DFT results

| Crystal | Case | Functional | Remark | Result |
|---|---|---|---|---|
| reaction Ir(CH2CHCHCH2)(Cp)* → Ir(cyclo[CCHCHCHCH])(CH2CHCHCH2)* + H* on Ir(111) precovered with 5.6 CO per nm² | periodic surface cell of 1.61 square nanometres | harmonic transition-state theory on r2SCAN+rVV10//rev-vdW-DF2 | the same calculation in rev-vdW-DF2 missed its lab check on clean surfaces' barriers; the barrier may be too low, as DFT didn't follow the whole path; any barrier to entering the layer is left out; may be too fast, as any rise to the separated fragments isn't counted | log10 of the reactive sticking probability at 300 °C, assuming no blocking by the layer 0.0 |
| MoF6* → MoF5* + F* on Mo(110) precovered with 14.3 Al/nm² | periodic surface cell of 1.12 square nanometres | harmonic transition-state theory on optB88-vdW//rev-vdW-DF2 | the same calculation in rev-vdW-DF2 missed its lab check on clean surfaces' barriers; the saddle is mainly another motion than the bond's breaking; may be too fast, as any rise to the separated fragments isn't counted | common logarithm of the reaction probability per molecule striking the surface from the gas at 300 °C 0.0 |
| Si2H6* → SiH3SiH2* + H* on acac-precovered Ru(0001) (2.5 acac/nm²) | 1.59 nm² cell, acac: acetylacetonate | harmonic transition-state theory on optB88-vdW//rev-vdW-DF2 | the same calculation in rev-vdW-DF2 missed its lab check on clean surfaces' barriers; any barrier to entering the layer is left out | log10 of the reactive sticking probability at 300 °C, assuming no blocking by the layer 0.0 |
| elementary step HCHO* ⟶ CH2* + O* on a Rh(111) surface precovered with hexafluoroacetylacetonate at 1.3 nm⁻² | 1.57 nm² cell, hfac: hexafluoroacetylacetonate | harmonic transition-state theory on RPBE//rev-vdW-DF2 | any barrier to entering the layer is left out | log10 of the reactive sticking probability at 300 °C, assuming no blocking by the layer -10.9 |